[r²SCAN] Mg2TiO4 (Pbam), V substituting for Ti, 1 in 4: net spin moment of the cell = 1 μB, largest spin moment on one atom = 0.840 μB
[r²SCAN] TiNbV (110) (#129), 4.5 Å film: mean distance to the nearest neighbour = 2.455 Å, distance between the film's outermost nuclei = 2.213 Å, shortest distance between two atoms = 2.212 Å
[GGA-PBEsol] Ba2Co2SiGe (Imma): formation energy = -0.5 eV per atom
[optB86b-vdW] Zr4O (#221), neutral missing zirconium atom (14-fold site), 40-atom cell: density of states within about 0.4 eV of the Fermi level = 0.875 states/eV per atom
[HSE12s] Ag7Cu2 (100) (#12), 13.0 Å film (remark: doubtful: it includes the strain energy of another functional's geometry): surface energy = 1.0 J/m²
[r²SCAN+rVV10] CuPtF6 (10-10) (#148), 7.2 Å film (remark: doubtful: the gap is so narrow that the bands may be crossed or inverted): calculated band gap = 0.1 eV
[rVV10] anorpiment (As2S3) (P-1), Sb substituting for As (site 1 of 4), 1 in 16: substitution energy = -0.2 eV
[r²SCAN+rVV10+SOC] HfSnPtS6 (P312), sheet, 2 layers: electron affinity = 5.0 eV
[PBEsol+DMFT] SrSc2TiO6 (Pmn21), Y substituting for Sr, 1 in 4: largest lasting moment of a d shell in the paramagnet = 0.941 μB, largest instantaneous moment of a d shell = 1.349 μB
[PET-OMAD-S (machine-learned potential)] Zr2Ti2GeSi (#99), neutral antisite silicon on the germanium sublattice, 24-atom cell, from the pure elements: formation energy = -0.1 eV
[GGA-PBEsol] SrSnO3 (#167), silicon at the tin position, 1 in 8: substitution energy = -2.4 eV
[r²SCAN] Sr2Rh4Sn3Sb (#21), aluminum at the tin position (5-fold site), 1 in 9: substitution energy = -0.1 eV